Computed values

When the reaction cyclo[C(CH3)CH2CH2CHCH]* → MeCpH* + H* on Ru(0001) (MeCpH: 1-methylcyclopentadiene) is calculated with harmonic transition-state theory on optB88-vdW//rev-vdW-DF2 (remark: the same calculation in rev-vdW-DF2 missed its lab check on barriers), the log10(kf/s⁻¹) at 200 °C is 9.6, the log10(kf/s⁻¹) at 300 °C is 10.3, the log10(kf/s⁻¹) at 400 °C is 10.8 and the common logarithm of the rate constant of the back reaction in s⁻¹ per site, at 300 °C and unit coverages is 5.9.
We ran harmonic transition-state theory on rev-vdW-DF2 on MoI* → Mo* + I* on Mo(110) (remark: this method missed its lab check on barriers) and found that its log10(kf/s⁻¹) at 200 °C is 10.5, its log10(kf/s⁻¹) at 300 °C is 10.8, its log10(kf/s⁻¹) at 400 °C is 11.0 and its common logarithm of the rate constant of the back reaction in s⁻¹ per site, at 300 °C and unit coverages is 10.0.